First-principles data

| Crystal | Symmetry | Functional | Energy of formation [eV/atom] |
|---|---|---|---|
| monoclinic TaLuSe₄ | P2/c | rev-vdW-DF2 | -1.0 |
| rhombohedral SnCuAu₂ | R3m | r2SCAN+D3(BJ)-ATM | 0.0 |